pristine aluminum (100) surface, recoil ejection of Al from the surface, kick along the outward normal to the Al atom, which has 12 Al-Al bonds to the surface and lies 2.03 Å below the highest atom, 1.27 nm² cell at 0 K, one trajectory after a recoil of 12.36 eV by r²SCAN molecular dynamics -> elevation of Al relative to its starting height at an elapsed time of 51.96 fs 3.58 Å, elevation of Al relative to its starting height at an elapsed time of 60.12 fs 4.02 Å, elevation of Al relative to its starting height at an elapsed time of 70.64 fs 4.56 Å, elevation of Al relative to its starting height at an elapsed time of 80.14 fs 5.01 Å, elevation of Al relative to its starting height at an elapsed time of 92.55 fs 5.54 Å, elevation of Al relative to its starting height at an elapsed time of 106.24 fs 6.08 Å